Task: estimate the DFT (r2SCAN) result for Cd substituting for Zn (site 3 of 6) in ZnSe (Cm) (1 in 18).
Answer: a-axis lattice constant 6.968 Å, unit-cell parameter b 4.022 Å, c lattice constant 19.88 Å, mean dopant–neighbour distance over the 4 closest atoms 2.612 Å and relative change in volume per atom 1.387 %

Q: What does hybrid DFT (HSE06) give for the (100) surface of tetragonal SrCaGe (P4/nmm, tetragonal) (film thickness 17.1 Å)?
A: The calculated energy band gap is 0.5 eV.

Task: estimate the DFT (r2SCAN) result for tetragonal In2AlAs2Sb (I-4m2, tetragonal).
Answer: calculated direct gap E_g,dir 0.457 eV

Q: What does DFT (r2SCAN) give for the (010) surface of monoclinic YScIn2N4 (P21/m, monoclinic) (film thickness 6.6 Å)?
A: The electron affinity is 3.7 eV.

Q: What does hybrid DFT (HSE06) give for the (11-20) surface of rhombohedral KTiS2 (R3m, rhombohedral) (film thickness 5.3 Å)?
A: The calculated energy band gap is 0.0 eV.

Q: What does hybrid DFT (HSE06) give for orthorhombic TaMoCo5Al (Amm2, orthorhombic)?
A: The atomic volume is 12 Å³/atom.

Q: What does rev-vdW-DF2 give for monoclinic LaCN2F (P21/m, monoclinic)?
A: The calculated energy band gap is 3.0 eV.

Task: estimate the hybrid DFT (HSE06) result for the (100) surface of tetragonal YPt3As (I4mm, tetragonal) (film thickness 10.0 Å).
Answer: DOS near E_F (about ±0.2 eV) 0.455 states/eV per atom

Task: estimate the r²SCAN+D3(BJ)-ATM result for ZrTaAu8 (Cmmm).
Answer: atomic volume 18 Å³/atom

Task: estimate the rev-vdW-DF2 result for hexagonal Ta5Si3N (P63/mcm, hexagonal).
Answer: DOS near E_F (about ±0.4 eV) 0.371 states/eV per atom

Q: What does hybrid DFT (HSE06) give for trigonal BaPb2S3 (P-3m1, trigonal)?
A: The calculated widest band gap in the vicinity of the Fermi level is 1.859 eV and the calculated E_LUMO − E_HOMO is 1.859 eV.

Task: estimate the PET-OMat-S (machine-learned potential) result for the (110) surface of tetragonal VSn (I4/mmm, tetragonal) (film thickness 9.0 Å).
Answer: surface energy σ 1.2 J m⁻²

Q: What does hybrid DFT (HSE06) give for the (100) surface of tetragonal ordered Hf0.5Zr0.5TaSi (I4mm, tetragonal) (film thickness 7.6 Å)?
A: The DOS near E_F (about ±0.2 eV) is 0.669 states/eV per atom.

Q: What does DFT (r2SCAN) give for a neutral missing Ta atom (v(Ta)) (site 1 of 2) in orthorhombic Ta3Mo (Immm, orthorhombic) (36-site supercell) (remark: doubtful: the result may have an error that comes from the set-up or the analysis)?
A: The average outward displacement of the defect's nearest neighbors is -0.015 Å.

Q: What does DFT (r2SCAN) give for Sb substituting for Te (next to 2 Cd and 2 Mg) in Mg3CdTe4 (P-4m2) (1 in 16) (remark: doubtful)?
A: The total spin magnetic moment of the cell is 0.333 μ_B and the maximum spin magnetic moment on a single atom is 0.110 μ_B.

Q: What does hybrid DFT (HSE06) give for the (11-20) surface of trigonal CaRu2O6 (P-31m, trigonal) (film thickness 10.4 Å)?
A: The electron affinity is 5.0 eV.

Q: What does LDA+U give for Fe at the Ca position (Fe(Ca)) in orthorhombic CaV2O5 (Pmmn, orthorhombic) (1 in every 4 substituted) (remark: not the ground state)?
A: The total spin magnetic moment of the cell is 12 μ_B and the maximum spin magnetic moment on a single atom is 3.703 μ_B.

Task: estimate the sX-LDA result for the (010) surface of monoclinic ordered In0.5Ga0.5As0.5Sb0.5 (Cm, monoclinic) (film thickness 4.3 Å).
Answer: calculated direct gap E_g,dir 1.803 eV

Task: estimate the PBEsol+D3(BJ) result for monoclinic ordered Ga0.4Al0.6P0.6Sb0.4 (Cm, monoclinic).
Answer: calculated widest band gap in the vicinity of the Fermi level 0.604 eV and calculated E_LUMO − E_HOMO 0.604 eV

Task: estimate the DFT (PBEsol) result for monoclinic Co3CuNi (Cm, monoclinic).
Answer: DOS near E_F (about ±0.4 eV) 1.091 states/eV per atom, near-E_F spin polarization -66.54 %, polycrystalline shear modulus in the Voigt-Reuss-Hill approximation 102.6 GPa, E_Hill 266.6 GPa, highest Gamma-point phonon wavenumber of the calculated cell 279.4 cm^-1 and maximum spin magnetic moment on a single atom 1.669 μ_B

Task: estimate the MACE-MPA-0 (machine-learned potential) result for orthorhombic PdIn2 (Fddd, orthorhombic) (remark: without LO-TO splitting).
Answer: ω_max(Γ) 191 cm^-1

Q: What does DFT (PBEsol) give for a neutral missing Si atom (v(Si)) (site 2 of 5) in hexagonal GeSi5 (P-6m2, hexagonal) (germanium-rich, 48 atoms/cell)?
A: The formation enthalpy is 2.4 eV.

Task: estimate the r²SCAN+D3(BJ)-ATM result for the (010) surface of orthorhombic AuSnInSe3 (Cmcm, orthorhombic) (film thickness 13.9 Å).
Answer: valence band maximum below the vacuum level 5.1 eV

Task: estimate the DFT (PBEsol) result for the (001) surface of monoclinic Co2Pd3Ni4 (C2/m, monoclinic) (film thickness 22.0 Å).
Answer: E_vac − E_F 5.0 eV

Q: What does HISS give for a sheet of ZrICl (C2/m) (1 layer)?
A: The valence band maximum below the vacuum level is 4.7 eV.

Q: What does DFT (r2SCAN) give for Ga substituting for Hg in Cd2Hg2ZnS5 (F222) (1 in 6)?
A: The substitutional energy is -0.4 eV.

Task: estimate the DFT (r2SCAN) result for a neutral Al-on-La antisite in LaInAl (P-6m2) (36-atom cell, from the pure elements) (remark: doubtful: it includes the strain energy of another functional's geometry).
Answer: formation enthalpy 2.5 eV

Task: estimate the SevenNet-l3i5 (machine-learned potential) result for Hg at the In position (Hg(In)) (site 2 of 2) in orthorhombic ordered In0.5Ga0.5Sb (Pmn21, orthorhombic) (1 in every 8 substituted).
Answer: substitutional energy 0.2 eV

Q: What does DFT (r2SCAN) give for a neutral missing N atom (v(N)) in trigonal Ti3ZnCN (P-3m1, trigonal) (relative to the pure elements, supercell of 48 atoms)?
A: The formation enthalpy is 4.1 eV.

Q: What does DFT (r2SCAN) give for monoclinic W9Sn2Pt16 (C2/m, monoclinic) (intermediate pair configuration)?
A: The DOS near E_F (about ±0.4 eV) is 0.598 states/eV per atom and the pair binding energy (negative = bound) is 0.079 eV.

Q: What does DFT (PBEsol) give for a thin (010)-oriented layer of AgAuCuSn (slab thickness of about 9 Å, indexed in the ordered cell, Ag atoms nearest the surface replaced with In)?
A: The E_vac − E_F is 4.3 eV.

Q: What does DFT (r2SCAN) give for Sr2PdAl (R3m)?
A: The DOS near E_F (about ±0.2 eV) is 0.811 states/eV per atom and the ⟨v_F⟩ is 4.100 10⁵ m/s.